{"formula": "Bi2Pd5Sr", "sg": "Immm", "case": "(001)-oriented surface, t_film = 17.2 Å", "xc": "r²SCAN", "surface energy [J/m²]": 0.96}
{"formula": "SnPt3", "sg": "P6_3/mmc", "case": "(0001)-oriented surface, t_film = 6.9 Å", "xc": "r²SCAN", "surface energy [J/m²]": 1.24}
{"formula": "Ti5Ge", "sg": "Cmmm", "case": "(100)-oriented surface, t_film = 5.8 Å", "xc": "LDA", "remark": "doubtful: it includes the strain energy of another functional's geometry", "surface energy [J/m²]": 2.00}
{"formula": "AmOCl", "sg": "P4/nmm", "case": "(100)-oriented surface, t_film = 3.9 Å", "xc": "PBEsol+U", "remark": "doubtful: it includes the strain energy of another functional's geometry", "surface energy [J/m²]": 0.44}
{"formula": "InCuS2", "sg": "Pna2_1", "case": "(010)-oriented surface, t_film = 3.9 Å", "xc": "HSE", "surface energy [J/m²]": 0.39}
{"formula": "NbYN2", "sg": "Pnma", "case": "(100)-oriented surface, t_film = 5.6 Å", "xc": "AM05", "remark": "doubtful: it includes the strain energy of another functional's geometry", "surface energy [J/m²]": 2.63}
{"formula": "Zn2KRbP2", "sg": "P-3m1", "case": "(11-20)-oriented surface, t_film = 10.1 Å", "xc": "HSE12", "remark": "doubtful: it includes the strain energy of another functional's geometry", "surface energy [J/m²]": 0.50}
{"formula": "PdPtCa2", "sg": "Fm-3m", "case": "(110)-oriented surface, t_film = 7.3 Å", "xc": "BEEF-vdW", "remark": "doubtful: it includes the strain energy of another functional's geometry", "surface energy [J/m²]": 0.80}
{"formula": "Ag3Zn2F8", "sg": "C2/m", "case": "(010) surface, 9.6 Å film", "xc": "PET-MAD-S 1.6 (machine-learned potential)", "surface energy [J/m²]": 0.43}
{"formula": "V3C", "sg": "Pnma", "case": "(010)-oriented surface, t_film = 9.8 Å", "xc": "r²SCAN", "surface energy [J/m²]": 3.23}
{"formula": "YRhPdZn", "sg": "F-43m", "case": "(110) surface, 4.5 Å film", "xc": "GGA-PBEsol", "surface energy [J/m²]": 1.12}
{"formula": "Zn3Au4Y", "sg": "R-3m", "case": "(10-10)-oriented surface, t_film = 5.1 Å", "xc": "LDA", "remark": "doubtful: it includes the strain energy of another functional's geometry", "surface energy [J/m²]": 1.31}
{"formula": "Zn4Ag2Ba3", "sg": "C2/m", "case": "(110)-oriented surface, t_film = 8.6 Å", "xc": "BEEF-vdW", "remark": "doubtful: it includes the strain energy of another functional's geometry", "surface energy [J/m²]": 0.58}
{"formula": "CaSr4Ba", "sg": "P4/mmm", "case": "(110)-oriented surface, t_film = 13.3 Å", "xc": "PET-MAD-S 1.6 (machine-learned potential)", "remark": "doubtful: the cells may differ in a second way, such as a distortion that only some of them made, so their differences needn't come from the stated change", "surface energy [J/m²]": 0.38}
{"formula": "Pd2BaGeAs", "sg": "I4/mmm", "case": "(100)-oriented surface, t_film = 8.8 Å", "xc": "GGA-PBEsol", "surface energy [J/m²]": 1.02}
{"formula": "ScZr2Zn3", "sg": "P4/mmm", "case": "(110) surface, 9.3 Å film", "xc": "GGA-PBEsol", "surface energy [J/m²]": 1.71}
{"formula": "In8Sr", "sg": "I4/mmm", "case": "(100)-oriented surface, t_film = 4.9 Å", "xc": "BEEF-vdW", "remark": "doubtful: it includes the strain energy of another functional's geometry", "surface energy [J/m²]": 0.46}
{"formula": "Pd2NpGe2", "sg": "I4/mmm", "case": "(100)-oriented surface, t_film = 8.2 Å", "xc": "HSE", "remark": "doubtful: it includes the strain energy of another functional's geometry", "surface energy [J/m²]": 1.26}
{"formula": "HgCdBeS3", "sg": "P3m1", "case": "(11-20)-oriented surface, t_film = 7.8 Å", "xc": "r²SCAN", "surface energy [J/m²]": 0.17}
{"formula": "RhLaSiN", "sg": "P4/nmm", "case": "(100)-oriented surface, t_film = 5.9 Å", "xc": "GGA-PBEsol", "surface energy [J/m²]": 1.75}
{"formula": "La2Mg", "sg": "Cmcm", "case": "(001)-oriented surface, t_film = 8.6 Å", "xc": "GGA-PBEsol", "remark": "doubtful: the cells may differ in a second way, such as a distortion that only some of them made, so their differences needn't come from the stated change", "surface energy [J/m²]": 0.86}
{"formula": "Sn2Rh2Sr", "sg": "P4/nmm", "case": "(100)-oriented surface, t_film = 6.8 Å", "xc": "PET-OMAD-S (machine-learned potential)", "surface energy [J/m²]": 1.02}
{"formula": "chalcopyrite GaAgS2", "sg": "I-42d", "case": "(110)-oriented surface, t_film = 4.0 Å", "xc": "GGA-PBEsol", "surface energy [J/m²]": 0.37}
{"formula": "GaPd7As2", "sg": "I4/mmm", "case": "(100)-oriented surface, t_film = 5.9 Å", "xc": "MACE-MPA-0 (machine-learned potential)", "surface energy [J/m²]": 1.05}
{"formula": "AuCaAs", "sg": "P-6m2", "case": "(11-20)-oriented surface, t_film = 19.5 Å", "xc": "HSE", "remark": "doubtful: it includes the strain energy of another functional's geometry", "surface energy [J/m²]": 0.80}
{"formula": "ZnSe", "sg": "P4_2/mnm", "case": "(110)-oriented surface, t_film = 12.1 Å", "xc": "LDA", "remark": "doubtful: it includes the strain energy of another functional's geometry", "surface energy [J/m²]": 1.52, "lab value": "ZnSe (F-43m): surface energy = 0.6 J/m² ((110) face, fracture energy, fracture experiments)"}
{"formula": "Cu2NiMo", "sg": "P4mm", "case": "(110)-oriented surface, t_film = 5.5 Å", "xc": "r2SCAN+rVV10", "surface energy [J/m²]": 2.71}
{"formula": "CdSiP2", "sg": "I-42d", "case": "(110)-oriented surface, t_film = 18.0 Å", "xc": "GGA-PBEsol", "surface energy [J/m²]": 0.81}
{"formula": "CuGePS", "sg": "R3m", "case": "(11-20)-oriented surface, t_film = 5.6 Å", "xc": "r2SCAN+rVV10+SOC", "remark": "doubtful: it includes the strain energy of another functional's geometry", "surface energy [J/m²]": 0.88}
{"formula": "BiGaCsH", "sg": "P3m1", "case": "(11-20)-oriented surface, t_film = 6.8 Å", "xc": "r²SCAN", "surface energy [J/m²]": 0.31}
{"formula": "ZnNaAsO4", "sg": "I-4", "case": "(100)-oriented surface, t_film = 12.8 Å", "xc": "LDA", "remark": "doubtful: it includes the strain energy of another functional's geometry", "surface energy [J/m²]": 0.81}
{"formula": "VMnFeCo", "sg": "F-43m", "case": "(110) surface, 4.0 Å film", "xc": "AM05", "remark": "doubtful: it includes the strain energy of another functional's geometry", "surface energy [J/m²]": 2.91}